Computed values

Crystal	Space group	Method	Remark	Result
Al₃VO₄Cl₄	Fmm2, No. 42	r2SCAN+D3(BJ)-ATM	doubtful	hole effective mass (harmonic mean over directions) 4.311 m0
ordered BeZn₁.₅Cd₀.₅SeTe₂	C2, No. 5	vdW-DF2	-	hole effective mass (harmonic mean over directions) 0.184 m0
Pb₂HfSe₄	I4/mmm, No. 139	DFT-r2SCAN	doubtful	hole effective mass (harmonic mean over directions) 0.182 m0
Ba₂HfS₂Te₂	I4/mmm, No. 139	r2SCAN-L	-	hole effective mass (harmonic mean over directions) 0.376 m0
ordered In₀.₂Al₀.₈P	Cm, No. 8	MS-B86bl	doubtful	hole effective mass (harmonic mean over directions) 0.395 m0
LiCuZnSnS₂Se₂	P1, No. 1	DFT-PBEsol	-	hole effective mass (harmonic mean over directions) 0.318 m0; G_VRH 22.56 GPa; Young's modulus E in the Hill approximation 59.46 GPa; largest normal-mode wavenumber at the simulation cell's Brillouin-zone center 409.7 cm⁻¹; alloy formation enthalpy from the C2 parent compounds Cu₂ZnSnS₂Se₂ and Li₂ZnSnS₂Se₂ 1.435 meV atom⁻¹; ν_VRH 0.317
KBC	P6₃/mmc, No. 194	LAK	-	hole effective mass (harmonic mean over directions) 0.521 m0
RbKPdCl4	Pmmm	AM05	doubtful	hole effective mass (harmonic mean over directions) 3.415 m0
Hf₂Ni₂AlSb	I4̄2d, No. 122	HISS	-	hole effective mass (harmonic mean over directions) 0.540 m0; G_VRH 93.95 GPa; Young's modulus E in the Hill approximation 232.0 GPa; elastic stiffness coefficient c11 280.8 GPa; elastic stiffness coefficient c12 81.26 GPa; elastic stiffness coefficient c13 78.83 GPa
Ge3S2Se	Cmcm	optB88-vdW	-	hole effective mass (harmonic mean over directions) 0.141 m0
YSc₂Al₂N₅	Cm, No. 8	DFT-r2SCAN	-	hole effective mass (harmonic mean over directions) 0.460 m0; largest normal-mode wavenumber at the simulation cell's Brillouin-zone center 746.1 cm⁻¹
BaAuF₅	P1̄, No. 2	DFT-PBEsol	doubtful	hole effective mass (harmonic mean over directions) 1.041 m0
ordered AlP₀.₈Sb₀.₂	I4̄, No. 82	BEEF-vdW	-	hole effective mass (harmonic mean over directions) 0.355 m0
MgY₂SiO₆	I4/m, No. 87	DFT-r2SCAN	doubtful	hole effective mass (harmonic mean over directions) 2.312 m0
SnGeSSe	R3m	DFT-r2SCAN	doubtful	hole effective mass (harmonic mean over directions) 0.329 m0
CsSrH₂F	P4/mmm, No. 123	DFT-HSE06	doubtful	hole effective mass (harmonic mean over directions) 0.741 m0
SbFeO₃	Pm, No. 6	TM	not the ground state; doubtful	hole effective mass (harmonic mean over directions) 1.474 m0
MgHg₂Te₃	Cmc2₁, No. 36	DFT-PBEsol	-	hole effective mass (harmonic mean over directions) 0.108 m0; G_VRH 12.47 GPa; Young's modulus E in the Hill approximation 33.82 GPa; ν_VRH 0.356; polycrystalline longitudinal sound velocity 2.920 km s⁻¹
MgAg₂SnS₄	P4̄2m, No. 111	MVS	-	hole effective mass (harmonic mean over directions) 0.628 m0
ordered Sc₀.₅In₀.₂₅Al₀.₂₅N	R3̄m, No. 166	DFT (LDA)	-	hole effective mass (harmonic mean over directions) 0.645 m0
ordered Mg₀.₄Zn₀.₆S₀.₈Se₀.₂	R3m, No. 160	DFT-PBEsol	-	hole effective mass (harmonic mean over directions) 0.401 m0
SrZnPtO4	P2/m	DFT-PBEsol	doubtful	hole effective mass (harmonic mean over directions) 1.087 m0
Ac₄N₂SeO₂	C2/m, No. 12	DFT-PBEsol	-	hole effective mass (harmonic mean over directions) 0.711 m0; largest normal-mode wavenumber at the simulation cell's Brillouin-zone center 496.1 cm⁻¹
BaCaCdAs₂	Cmc2₁, No. 36	DFT (LDA)	-	hole effective mass (harmonic mean over directions) 0.191 m0